Computed values

HSE06 on r²SCAN geometries predicts that a Zn atom (bonded to 4 O; to 5 O without the defect; 2.46 Å from the defect) at an O vacancy holding two H (charge 0; as two H on metals; the missing O was bonded to 1 In, 1 Ga and 2 Zn; nearest metals Ga at 1.9 Å, Zn at 2.2 Å, In at 2.4 Å, Zn at 2.5 Å and Ga at 3.5 Å) in amorphous InGaZnO4 (cooled at 3 K/ps) (remark: such values missed their lab check; a learned potential made the glass) has a C_Q (e²qQ/h) of ⁶⁷Zn of -37.8 MHz.